H2 adsorbed on Mo(110) precovered with 1.7 PhMe per nm², surface cell area 1.75 nm² | rev-vdW-DF2 (remark: the search may have missed a lower arrangement of the layer) | closest H(ads)–Mo(surf) contact: 1.90 Å | H–H bond length in the adsorbate: 0.88 Å